DFT results

We ran r2SCAN+rVV10 with HSE06 band edges on the Pm-3m FeCo (110)/Fd-3m C (110) interface (remark: this method failed a lab check: a barrier's change between two metals on one substrate) and found that its electron barrier is 4.03 eV and its hole barrier is 1.27 eV.
We ran r2SCAN+rVV10 with HSE06 band edges on the Sn (100)/SrF2 (111) (fluorite structure) interface and found that its electron barrier is 3.62 eV.
When Fm-3m VH2(111) on F-43m AlSb(111)B is calculated with r2SCAN+rVV10 with HSE06 band edges (remark: this method failed a lab check: a barrier's change between two metals on one substrate), the electron barrier is 1.07 eV and the hole barrier is 0.481 eV.
When monolayer PdSe2 on Re(0001) is calculated with r2SCAN+rVV10 with HSE06 band edges (remark: the sheet didn't stay whole; this method failed a lab check: a barrier's change between two contacts, against spectra), the electron barrier is 1.31 eV and the hole barrier is 0.939 eV.